{"compound": "BiSnPt6", "space_group": "Cmcm", "method": "r2SCAN", "area-weighted mean surface energy from the Wulff construction [J/m2]": 0.91, "proportion of the equilibrium particle surface occupied by the dominant facet type [%]": 42, "flatness of the equilibrium crystal shape": 2.07, "elongation of the equilibrium morphology": 1.06, "Wulff shape sphericity Ψ": 0.85, "formation energy at a particle size of 5 nm [eV/atom]": -0.058}
{"compound": "WTa11B6", "space_group": "Cm", "method": "r2SCAN", "shear elastic modulus [GPa]": 186, "E-modulus [GPa]": 451}
{"compound": "NbTi2ScZn2O10", "space_group": "Pbcm", "system": "(1 2 0) surface", "method": "r2SCAN", "surface energy [J/m2]": 0.9}
{"compound": "Ba4SiSb4", "space_group": "P42/nmc", "system": "interstitial H", "method": "the study of a defect (r2SCAN, against HSE06's band edges)", "ΔHf of the defect at EF = E_VBM + Eg/2 in its most favorable growth limit [eV]": 0.85}
{"compound": "LaPrF6", "space_group": "P321", "method": "r2SCAN+rVV10", "formation enthalpy [eV/atom]": -4.5}
{"compound": "ThMnGeO6", "space_group": "P312", "method": "r2SCAN", "theoretical density [g/cm³]": 7.09, "E_coh [eV/atom]": 6.02}
{"compound": "AlGaTlRbS4", "space_group": "C2/c", "method": "r2SCAN", "theoretical density [g/cm³]": 4.13, "E_hull (compound itself excluded from the hull) [meV atom⁻¹]": -4, "E_coh [eV/atom]": 3.78}
{"compound": "BiGdO3", "space_group": "Ama2", "method": "r2SCAN", "bulk modulus B0 [GPa]": 57}
{"compound": "In37Sc47Li6Cs6Te96", "space_group": "P-3m1", "method": "r2SCAN+rVV10", "volume per atom [Å^3/atom]": 30}
{"compound": "NiAs-type NbS", "system": "(20-21) surface", "method": "r2SCAN", "work function Φ [eV]": 3.9}
{"compound": "Sn(SO4)2", "space_group": "P21/c", "method": "r2SCAN", "volume per atom [Å^3/atom]": 13}
{"compound": "Ag4SO4Te", "space_group": "P213", "method": "HSE06 (on a learned potential's structures, which DFT didn't relax again where its forces were small, with any size correction from that potential's own relaxations, and in HSE06's lattice)", "remark": "here with no correction for the supercell's size", "HSE06 diffusion barrier for interstitial copper along the most favourable path [eV]": 0.5}
{"compound": "TaSnGaO6", "space_group": "P42nm", "system": "(1 0 0) surface", "method": "r2SCAN", "surface energy [J/m2]": 1.3}
{"compound": "Y2PdPb6", "space_group": "Fm-3m", "method": "r2SCAN", "formation enthalpy [eV/atom]": -0.2}
{"compound": "Al2MnZrScSi", "space_group": "Cmc21", "method": "r2SCAN", "net spin moment [μ_B/atom]": 0.0}
{"compound": "Bi4Si3O12", "space_group": "I-43d", "system": "(1 1 0) surface", "method": "r2SCAN", "surface energy [J/m2]": 0.8}
{"compound": "InZrSc2P2S2", "space_group": "R-3m", "method": "r2SCAN", "theoretical density [g/cm³]": 4.26, "E_hull (compound itself excluded from the hull) [meV atom⁻¹]": 63, "E_coh [eV/atom]": 5.16, "DOS at the Fermi level [per eV per atom]": 0.19}
{"compound": "CaCN2", "space_group": "R-3m", "method": "r2SCAN", "theoretical density [g/cm³]": 2.30, "E_coh [eV/atom]": 5.84, "lab value": "density 2.29 g/cm³ (hexagonal, 298 K)"}
{"compound": "ZnHg3Te4", "space_group": "I-42m", "method": "r2SCAN+rVV10", "net spin moment [μ_B/atom]": 0.0}
{"compound": "Zr3GeO8", "space_group": "I-42m", "system": "neutral vacancy on the O sublattice", "method": "r2SCAN", "net magnetic moment of the vacancy supercell relative to the pristine supercell [Bohr magnetons]": 0.00}
{"compound": "MgCs2GeTe2Se2", "space_group": "P-421m", "method": "HSEsol", "computed Eg^dir [eV]": 2.15, "computed band gap including spin-orbit coupling [eV]": 1.90, "theoretical density [g/cm³]": 4.71, "E_hull (compound itself excluded from the hull) [meV atom⁻¹]": 48}
{"compound": "SnSiO2F4", "space_group": "P-1", "method": "r2SCAN+rVV10", "formation enthalpy [eV/atom]": -2.8}
{"compound": "AlGa3SbAs3", "space_group": "R3m", "method": "HSE06", "net spin moment [μ_B/atom]": 0.0}
{"compound": "KTl7U2O10", "space_group": "P1", "method": "r2SCAN", "E_hull (compound itself excluded from the hull) [meV atom⁻¹]": 14}